- Cu₂SiSe₃ (space group Cmc2₁, no. 36): HSE06 hybrid DFT calculated band gap Eg 1.79 eV